According to transition-state theory on HSE06-D3(BJ)//r2SCAN+rVV10, the reaction O-H* + Hf(OiPr)4 → O-Hf(OiPr)3* + iPrOH (Hf(OiPr)4 = tetraisopropoxohafnium) at a full inhibitor layer of bis(dimethylamino)dimethylsilane (bound by SiMe2(NMe2)2 + H* → SiC4H12N* + C2H7N; 1.7 per nm²), less one molecule per cell, on amorphous HfO2 surface bearing 6.7 OH groups per nm² (1.19 nm² surface unit cell, gas-phase pressure of 10 Pa) (remark: not checked against measurements; crowded by its periodic images; one patch of a glass that a learned potential made; with estimated vibrations) has a log10 of the net rate per site in s⁻¹, ignoring competing reactions (150 °C) of 4.1, a log10 of the net rate per site in s⁻¹, ignoring competing reactions (250 °C) of 4.1 and a log10 of the net rate per site in s⁻¹, ignoring competing reactions (350 °C) of 4.0.
At the transition-state theory on rev-vdW-DF2//r2SCAN+rVV10 level, the reaction [C4H9S]* + Si2Cl6 → Cl* + [C4H9S]Si(SiCl3)Cl2 at a full inhibitor layer of butanethiol (bound by BuSH → C4H9S* + ½ H2; 5.6 per nm²) on bare TiN(100) (1.78 nm² cell, gas at 10 Pa) (remark: not checked against measurements; from a constrained structure, not a true saddle; the final products' energy is unknown; the reference layer relaxed to a lower form; the top may be a constrained point on the way into the layer; with estimated vibrations) shows a log10 of the net rate per site in s⁻¹, ignoring competing reactions (250 °C) of -33.5, a log10 of the net rate per site in s⁻¹, ignoring competing reactions (400 °C) of -26.3 and a log10 of the net rate per site in s⁻¹, ignoring competing reactions (550 °C) of -21.7.
According to transition-state theory on r2SCAN+rVV10, the reaction RuCp2 → Ru(C5H5)* + C5H5* (RuCp2 = bis(cyclopentadienyl)ruthenium) on W(110), with half a layer of O in threefold hollows (2×1) (1.13 nm² cell, gas at 10 Pa) (remark: this method missed its lab check on sticking probabilities; a lower path may exist; the product can fall back, so it assumes a further step that takes 1 s; the saddle may be that of another motion; with estimated vibrations) has a log10 of the net rate per site in s⁻¹, ignoring competing reactions (150 °C) of -10.1, a log10 of the net rate per site in s⁻¹, ignoring competing reactions (250 °C) of -8.2, a log10 of the net rate per site in s⁻¹, ignoring competing reactions (350 °C) of -8.3 and a log10 of the net rate per site in s⁻¹, ignoring competing reactions (450 °C) of -8.9.
According to transition-state theory on rev-vdW-DF2//r2SCAN+rVV10, the reaction O-H* + Ru(tmm)(CO)3 → O-Ru(CO)3(tmm·H)* (Ru(tmm)(CO)3 = tricarbonyl(trimethylenemethane)ruthenium) at a full inhibitor layer of (dimethylamino)dimethyl(octyl)silane (bound by SiMe2(nOct)(NMe2) + H* → SiC10H23* + C2H7N; 2.8 per nm²) on amorphous SiO2 surface bearing 4.1 OH groups per nm² (1.45 nm² surface unit cell, gas-phase pressure of 10 Pa) (remark: not checked against measurements; from a constrained structure, not a true saddle; one patch of a glass that a learned potential made; the final products' energy is unknown; the slab has a lower form; with estimated vibrations) has a log10 of the net rate per site in s⁻¹, ignoring competing reactions (150 °C) of -46.3, a log10 of the net rate per site in s⁻¹, ignoring competing reactions (250 °C) of -37.8 and a log10 of the net rate per site in s⁻¹, ignoring competing reactions (350 °C) of -32.0.